formula; symmetry; case; functional; result
Ruddlesden-Popper Sr2CoO4; -; -; r2SCAN meta-GGA; average C_abs/V of a small sphere in water (λ = 400–700 nm) 27.4 μm² per μm³
Sc2TeS; R3m; -; r2SCAN meta-GGA; average C_abs/V of a small sphere in water (λ = 400–700 nm) 19.8 μm² per μm³
TiSe5; Cmcm; -; r2SCAN meta-GGA; average C_abs/V of a small sphere in water (λ = 400–700 nm) 14.9 μm² per μm³
CsCl-type MnRh; -; -; r2SCAN meta-GGA; average C_abs/V of a small sphere in water (λ = 400–700 nm) 12.7 μm² per μm³
half-Heusler yttrium platinum bismuthide; -; -; r2SCAN+rVV10; average C_abs/V of a small sphere in water (λ = 400–700 nm) 10.8 μm² per μm³
Sb8S3; R-3m; -; r2SCAN+rVV10; average C_abs/V of a small sphere in water (λ = 400–700 nm) 8.1 μm² per μm³
WC-type hafnium monosulfide; -; -; r2SCAN meta-GGA; average C_abs/V of a small sphere in water (λ = 400–700 nm) 11.4 μm² per μm³
Bi2Te; P-3m1; -; r2SCAN+rVV10; average C_abs/V of a small sphere in water (λ = 400–700 nm) 7.2 μm² per μm³
LaMg2Bi2; P-3m1; wavelength: 633, thickness: 10; DFT (PBEsol); "average C_abs/V of a small sphere in water (λ = 400–700 nm) 11.3 μm² per μm³; average C_abs/V of a small sphere in water (λ = 700–1350 nm) 5.59 μm² per μm³; mean interband contribution to Im ε between 800 and 2500 nm 10.4"
CaNi4O6; Cmcm; -; r2SCAN meta-GGA; average C_abs/V of a small sphere in water (λ = 400–700 nm) 13.0 μm² per μm³
Ti5In2Sb; I4/mcm; wavelength: 633, thickness: 10; r2SCAN meta-GGA; "average C_abs/V of a small sphere in water (λ = 400–700 nm) 14.3 μm² per μm³; average C_abs/V of a small sphere in water (λ = 700–1350 nm) 4.5 μm² per μm³; mean interband contribution to Im ε between 800 and 2500 nm 33.9"
NbMn2 Laves phase; -; -; r2SCAN meta-GGA; average C_abs/V of a small sphere in water (λ = 400–700 nm) 11.0 μm² per μm³